Calculations on Cs2SiTe2Se in C2/m with HSE06 yield a theoretical Eg of 2.5 eV.

Calculations on Sr₄V₄O₁₁ in Pm with HSE06 yield a theoretical Eg of 1.6 eV.

With HSE06, we obtain for BaSrS₂ in P4/nmm a theoretical Eg of 3.2 eV.

With HSE06, we obtain for Ca₃Au₂Zn₂P₄ in P-3m1 a theoretical Eg of 0.0 eV.

With r²SCAN+rVV10, we obtain for C₁₆H₂₁NOTi in P-1 a theoretical Eg of 2.6 eV.

Calculations on LaPd₃Al₂ in Cmcm with r²SCAN yield a theoretical Eg of 0.0 eV.

Calculations on KCe₃S₆ in P2₁/m with HSE06 yield a theoretical Eg of 0.6 eV.

With HSE06, we obtain for Fr₂EuAgBr₆ in Fm-3m a theoretical Eg of 0.7 eV.

Calculations on Ca₂RuInN in P4/mmm with HSE06 yield a theoretical Eg of 0.0 eV.

With HSE06, we obtain for BaEu(CN₂)Br₂ in Cm a theoretical Eg of 3.1 eV.

Calculations on HfZrCu in P4/mmm with r²SCAN yield a theoretical Eg of 0.0 eV.

Calculations on CaAuF₆ in P-1 with r²SCAN yield a theoretical Eg of 1.2 eV.